Calculated properties

HSE06@PBE run on SnSSe, 2D sheet, +2% biaxial strain in its plane (remark: doubtful) finished: electron affinity = 5.22 eV
DFT (LDA) run on CaH2O2, sheet, +1.5% biaxial strain in its plane finished: electron affinity = 0.79 eV
DFT-PBEsol run on Sb2SeTe2, sheet finished: electron affinity = 4.37 eV
WC run on TiS2, 2D sheet, on the lattice of TiSe2 finished: electron affinity = 5.66 eV
DFT-PBEsol run on GeI2, sheet finished: electron affinity = 3.74 eV
hybrid DFT (HSE06) run on WSSe, 2D sheet (remark: doubtful) finished: electron affinity = 3.80 eV
DFT-PBEsol run on PbSnCl4, 2D sheet, +4% uniaxial strain along a shortest lattice vector, other dimensions held finished: electron affinity = 4.40 eV
hybrid DFT (HSE06) run on Sb2S3, 2D sheet, +2% uniaxial strain in its plane, at right angles to a shortest lattice vector, other dimensions held finished: electron affinity = 3.93 eV
DFT (r2SCAN) run on YSnSbS4, 2D sheet, on the lattice of ScSnSbS4 (remark: doubtful) finished: electron affinity = 4.21 eV
DFT-PBEsol run on SnS2, 2D sheet, +0.75% biaxial strain in its plane finished: electron affinity = 5.39 eV
DFT (r2SCAN) run on MoTe2, 2D sheet, +1.2% biaxial strain in its plane finished: electron affinity = 4.11 eV
DFT-PBEsol run on ordered Mg0.5Cd0.5Cl2, 2D sheet, -1% uniaxial strain in its plane, at right angles to a shortest lattice vector finished: electron affinity = 3.57 eV
DFT-PBEsol run on Sb2Se3, 2D sheet finished: electron affinity = 4.45 eV
DFT-PBEsol run on Hf2ZrSe6, sheet, +3% biaxial strain in its plane finished: electron affinity = 5.02 eV
DFT-PBEsol run on La2GeBr2, 2D sheet, +0.8% biaxial strain in its plane finished: electron affinity = 4.26 eV
DFT-PBE run on ordered W0.5Mo0.5Se2, 2D sheet finished: electron affinity = 3.80 eV